Calculated properties

## bare θ-TaN(0001), ending in Ta, F atom (bonded to 3 Ta of the surface; one of 2 alike) of reacted MoF6 (split into F4Mo (on Ta) and 2 × F (on Ta)), adsorption density 1.12 nm⁻²
r²SCAN on r²SCAN+rVV10 geometries results
remark: the surface is metastable, as it has a lower form; other products may be lower
ground-state Bader charge of F: -0.75 e
Q_Bader of F (final state, incl. core-hole charge): -0.07 e
core-hole-induced increase in the adsorbate's Bader electron count (overestimates CT): 0.41
CLS_max − CLS_min for F 1s over like atoms (initial state): 0.13 eV